DFT results

formula & system & method & remark & result \\
\hline
an adlayer of dmbd on Al/Ru-terminated RuAl(110) & 1.77 nm² cell, dmbd: 2,3-dimethylbutadiene & rev-vdW-DF2 & not checked against measurements; lies above a mixture of thinner and denser layers in rev-vdW-DF2 & average adsorption energy per adsorbate at a coverage of 2.8 nm⁻² (negative if bound) -1.44 eV \\
an adlayer of cod on Al/Cu-terminated η2-CuAl(001) (axes b < c < a) & 1.48 nm² cell, cod: 1,5-cyclooctadiene & optB88-vdW//rev-vdW-DF2 & not checked against measurements & average adsorption energy per adsorbate at a coverage of 0.7 nm⁻² (negative if bound) -1.54 eV; average adsorption energy per adsorbate at a coverage of 1.4 nm⁻² (negative if bound) -1.56 eV; average adsorption energy per adsorbate at a coverage of 2.0 nm⁻² (negative if bound) -1.55 eV; average adsorption energy per adsorbate at a coverage of 2.7 nm⁻² (negative if bound) -1.45 eV \\